DFT results

With GGA-PBE, we obtain for LiTl$_2$InF$_6$ [Fm$\bar{3}$m, no. 225] (+2% uniaxial deformation along [001]) a static relative permittivity of 31.
With GGA-PBEsol, we obtain for ScTaO4 [P-1] a static relative permittivity of 20.
With DFT-LDA, we obtain for 2H-WSe$_2$ [P6$_3$/mmc, no. 194] (+1% biaxial strain parallel to (0001)) a static relative permittivity of 13. Experiment gives unstrained WSe2 (P63/mmc) a static permittivity of 16 (in the basal plane).
Calculations on ceria (CeO$_2$) [Fm$\bar{3}$m, no. 225] (+1.5% [110]/[001] shear strain) with GGA-PBE yield a static relative permittivity of 32. Measurements on unstrained CeO2 (cubic, Fm-3m) find a static permittivity of 26.
With r²SCAN, we obtain for eitelite Na$_2$MgC$_2$O$_6$ (under 7.5 GPa) a static relative permittivity of 6.
Calculations on zincblende BaS with GGA-PBEsol yield a static relative permittivity of 7. In the lab, BaS (Fm-3m) shows a static permittivity of 11.3.
Calculations on Al2PAs [R3m] (+3% biaxial strain in the (0001) plane) with GGA-PBEsol yield a static relative permittivity of 11.
Calculations on TiSi$_2$C$_3$ [Cmc2$_1$, no. 36] with GGA-PBEsol (remark: doubtful) yield a static relative permittivity of 19.
With GGA-PBEsol, we obtain for MgCdSc$_4$O$_8$ [F$\bar{4}$3m, no. 216] (cell parameters taken from MgCdIn$_4$O$_8$) a static relative permittivity of 20.
Calculations on Mg2SnSiO6 [R3] (-1.5% biaxial strain in the (0001) plane) with GGA-PBE yield a static relative permittivity of 11.
Calculations on rocksalt CsH with GGA-PBEsol yield a static relative permittivity of 10.
Calculations on Be4Se3S [P-43m] (-3% biaxial strain in the (111) plane, other dimensions held) with GGA-PBE yield a static relative permittivity of 7.
Calculations on CsN$_3$ [P4/mmm, no. 123] with GGA-PBEsol yield a static relative permittivity of 7.
With GGA-PBEsol, we obtain for 15R-SiC (+2.4% biaxial strain parallel to (0001), zero out-of-plane strain) a static relative permittivity of 11. Experiment gives unstrained SiC (15R, R3m) a static permittivity of 9.7 (in the basal plane).
Calculations on KLiSe [P4/nmm, no. 129] with r2SCAN+D3(BJ) yield a static relative permittivity of 7.
Calculations on ordered Ga$_{0.5}$Al$_{0.5}$N [P3m1, no. 156] with GGA-PBE yield a static relative permittivity of 10.
With GGA-PBEsol, we obtain for AlBN2 [Cm] (+1.6% biaxial strain in the (100) plane) a static relative permittivity of 10.
With GGA-PBE, we obtain for cubic BaZrO$_3$ [Pm$\bar{3}$m, no. 221] (remark: doubtful) a static relative permittivity of 82. Measurements on it find a static permittivity of 43 (ceramic, at 1 MHz).
Calculations on Ca$_2$ZnN$_2$ [I4/mmm, no. 139] with r²SCAN yield a static relative permittivity of 14.
Calculations on Al$_4$PAs$_2$Sb [Pmm2, no. 25] with GGA-PBEsol (remark: doubtful) yield a static relative permittivity of 12.
With DFT-LDA, we obtain for rock-salt PbTe [Fm-3m] (remark: doubtful) a static relative permittivity of 193. In the lab, it shows a static permittivity of 412.
With DFT-LDA, we obtain for Ba$_2$CaTeO$_6$ [I4/m, no. 87] a static relative permittivity of 17.
With GGA-PBEsol, we obtain for rhombohedral perovskite LaAlO$_3$ a static relative permittivity of 27. In experiments on LaAlO3 (R-3c), the static permittivity is 23 (perovskite).
With GGA-PBEsol, we obtain for Hf3ZrO8 [P-42m] (-1% uniaxial strain along [001]) a static relative permittivity of 62.